Relaxed structures from a DFT study of MgZnO2 (Pmc21) with Si on 12.5% of the Mg sites (2.6×10²¹ cm⁻³); ordered alloy, periodic array of neutral dopants, at the undoped r2SCAN lattice

They can include metastable forms, forms that only their symmetry keeps from distorting, and reference structures, such as a clean host or a free molecule. Many lattices were held, and may come from another functional.

A doped cell (7 Mg, 16 O, 1 Si and 8 Zn atoms), relaxed in r2SCAN on the undoped crystal's lattice:
32
Lattice="0 -5.614 5.1527 0 5.614 5.1527 -6.5291 0 -5.1527" pbc="T T T"
O -4.978 -1.872 -2.006
O -6.492 0.889 -1.985
Si -6.511 -4.667 -0.111
Zn -4.869 -1.911 0.006
Mg -6.378 0.922 -0.022
Mg -3.229 1.056 0.006
Zn -4.887 3.814 0.04
O -3.237 -0.751 0.535
O -6.495 -0.933 0.636
O -4.855 1.938 0.686
O -3.92 -3.184 1.061
Zn -1.845 -3.718 2.436
Mg -3.363 -1.072 2.468
Mg -0.055 -0.947 2.514
Zn -4.923 -3.746 2.555
Zn -1.622 1.776 2.609
Mg -3.309 4.647 2.622
Zn -4.925 1.833 2.682
O -1.667 -1.867 3.129
O -1.706 3.651 3.132
O -3.297 -4.735 3.245
O -3.276 0.851 3.164
O -4.998 -1.83 3.273
Zn -1.578 -1.829 5.102
Zn -1.795 3.684 5.138
Mg -3.216 0.967 5.162
O -1.412 -3.863 5.629
O -0.126 4.927 5.639
O -1.432 1.83 5.667
O -3.215 -0.93 5.792
Mg -0.088 -1.021 7.755
O -0.199 0.843 8.487

A doped cell (7 Mg, 16 O, 1 Si and 8 Zn atoms), relaxed in r2SCAN on the undoped crystal's lattice:
32
Lattice="0 -5.614 5.1527 0 5.614 5.1527 -6.5291 0 -5.1527" pbc="T T T"
O -4.912 -1.849 -1.988
Zn -4.929 -1.818 -0.009
Mg -3.226 0.923 -0.013
Zn -4.864 3.712 -0.029
O -5.147 -3.909 0.488
O -1.382 1.705 0.488
O -3.265 -0.939 0.598
O -4.86 1.837 0.588
Zn -4.917 -3.762 2.638
Zn -1.667 -3.713 2.563
Mg -3.261 -0.963 2.564
Mg 0 -0.94 2.57
Zn -4.862 1.901 2.563
Zn -1.613 1.852 2.638
Mg -3.268 4.651 2.564
O -4.896 -1.868 3.138
O -1.633 3.746 3.138
O -3.265 -4.704 3.17
O -1.617 -1.849 3.164
O -3.265 0.91 3.17
O 0 0.9 3.21
Si 0 -4.683 5.134
Zn -1.6 -1.818 5.143
Mg -3.304 0.923 5.139
Zn -1.665 3.712 5.124
Mg 0 0.974 5.167
O -1.669 1.837 5.741
O 0 4.987 5.711
O -3.264 -0.939 5.751
O 0 -0.885 5.81
Mg 0 -0.966 7.759
O 0 0.877 8.626
